First-principles data

When CO$_{2}$ on an amorphous SiO$_{2}$ surface with an Si-CH$_{3}$ density of 4.1 nm⁻² (adsorbed as the whole molecule, 0.69 per square nanometre) is calculated with r2SCAN+rVV10 (remark: not checked against measurements; one small patch, and a learned potential made the glass; at best metastable, as a reacted form is lower in r2SCAN+rVV10), the adsorption energy (negative if bound) is -0.33 eV.

When HNMe2 adsorbed on Si(110), with one H on each top Si atom (adsorbed as the whole molecule, 0.80 per square nanometre) is calculated with r2SCAN+rVV10 (remark: not checked against measurements), the adsorption energy (negative if bound) is -0.33 eV.

When AlMe adsorbed on hydroxylated α-Al2O3(0001), with 15.3 bridging OH per nm² (adsorbed as the whole molecule, 0.73 per square nanometre) is calculated with ωB97M-V//r2SCAN+rVV10 (remark: not checked against measurements; at best metastable, as a reacted form is lower in r2SCAN+rVV10; a bond of the surface opens), the adsorption energy (negative if bound) is -0.78 eV.

When SiCl$_{4}$ adsorbed on hydroxylated m-HfO$_{2}$(001), 7.6 bridging OH nm⁻² (adsorbed as the whole molecule, 0.95 per square nanometre) is calculated with RPA+rSE@PBEsol//r2SCAN+rVV10 (remark: not checked against measurements), the adsorption energy (negative if bound) is -1.68 eV.